DFT results

Task: estimate the hybrid DFT (HSE06) result for Zn3Mg2S2Te3 (space group R3m).
Answer: calculated band gap 1.63 eV

Q: What does DFT (PBEsol) give for a (0 1 0)-oriented CsBC2F8 surface (space group P21/m) (7.5 Å thin film)?
A: The ionization potential is 7.29 eV.

Task: estimate the DFT-LDA result for Sn2GaInCu12 (space group P-6m2) (remark: doubtful: it includes the strain energy of another functional's geometry).
Answer: energy of mixing from Cu6InSn and Cu6GaSn in the P-6m2 structure 2.369 meV/atom

Task: estimate the DD-PBE0 result for a lithium-on-selenium substitution (site 1 of 2) in gamma-indium monoselenide (site fraction 1/14).
Answer: net spin moment of the cell 1 μB and largest spin moment on one atom 0.075 μB

Q: What does DFT (r2SCAN) give for Ga3FeSc (space group Pm-3m)?
A: The lattice constant a is 6.111 Å.

Q: What does hybrid DFT (HSE06) give for a (1 0 0)-oriented BiScO3 surface (space group Pnma) (8.8 Å thin film)?
A: The calculated smallest direct gap is 3.356 eV.

Q: What does rev-vdW-DF2 give for a silver-on-copper substitution (7-fold site) in Cu3SrGe2 (space group P63/mmc) (site fraction 1/18)?
A: The density of states within about 0.4 eV of the Fermi level is 0.383 states/eV per atom.

Task: estimate the DFT (PBEsol) result for a neutral zinc self-interstitial in Zn2Ru2YC (space group P4/mmm) (24-atom supercell, elemental reference states).
Answer: defect formation energy 2.39 eV

Q: What does vdW-DF-cx give for the (100) surface of Pd7Cu5 (space group C2/m) (7.2 Å film) (remark: doubtful: the cells may differ in a second way, such as a distortion that only some of them made, so their differences needn't come from the stated change)?
A: The work function is 5.09 eV.

Q: What does DFT-LDA give for the (10-10) surface of Zn3Se2Te (space group P63mc) (7.1 Å film)?
A: The calculated smallest direct gap is 1.549 eV.

Task: estimate the DFT (r2SCAN) result for HfTa3V8 (space group P3m1).
Answer: density of states within about 0.4 eV of the Fermi level 1.219 states/eV per atom

Task: estimate the hybrid DFT (HSE06) result for SnAg2Te3 (space group Fdd2).
Answer: calculated widest gap near the Fermi level 0.536 eV and calculated gap between filled and empty levels 0.275 eV
In experiments on SnAg2Te3 (phase not stated), the band gap is 0.08 eV (electrical).

Q: What does DFT (r2SCAN) give for a (11-20)-oriented Bi2CdK4 surface (space group R-3m) (15.2 Å thin film)?
A: The surface energy is 0.26 J/m².

Task: estimate the SCAN result for MgMnNi2N (space group P4/mmm).
Answer: net moment 0.72 μB per atom

Task: estimate the WC result for the (110) surface of Y3Pd2Al (space group P4/mmm) (9.8 Å film) (remark: doubtful: it includes the strain energy of another functional's geometry).
Answer: surface energy 1.26 J/m²

Q: What does HISS give for a (1 0 0)-oriented TcCoSr2O6 surface (space group I4/m) (8.2 Å thin film) (remark: not the ground state)?
A: The net moment is 0.20 μB per atom.

Q: What does DFT (r2SCAN) give for BiCoS2 (space group C2/m)?
A: The elastic Debye temperature is 260.1 K.

Q: What does SevenNet-l3i5+D3(BJ) (machine-learned potential) give for PbCa2Br6 (space group C2/m) (remark: without LO-TO splitting)?
A: The top optical phonon is 211 cm⁻¹.

Q: What does TASK give for the (100) surface of FrLiHgSe2 (space group I-4m2) (8.8 Å film)?
A: The electron affinity is 2.72 eV.

Task: estimate the HISS result for a (110) slab of RuV (with a thickness of about 13 Å).
Answer: density of states within about 0.2 eV of the Fermi level 0.786 states/eV per atom

Q: What does r²SCAN+D3(BJ) give for Ti2Mo2S5Se3 (space group P3m1)?
A: The lattice constant a is 3.294 Å and the lattice constant c is 24.84 Å.

Q: What does vdW-DF3-opt2 give for HfIr2Zn (space group Fm-3m) (remark: doubtful: it includes the strain energy of another functional's geometry)?
A: The energy of formation is -0.72 eV per atom.

Task: estimate the DFT (r2SCAN) result for a (11-20)-oriented InNbS2 surface (space group P-6m2) (6.6 Å thin film).
Answer: mean distance to the nearest neighbour 2.523 Å, distance between the film's outermost nuclei 5.156 Å and shortest distance between two atoms 2.365 Å

Q: What does DFT (r2SCAN) give for a (0 0 1)-oriented CuBaSi surface (space group P213) (13.1 Å thin film)?
A: The work function is 2.86 eV.